Calculated properties

crystal & space group & theory & result \\
\hline
CdAlRhS₄ & P4₁22, tetragonal & r2SCAN & computed least direct gap 2.01 eV \\
Pd2Bi & Cmcm & r2SCAN & nearest neighbours (Pd–Bi) 2.79 Å \\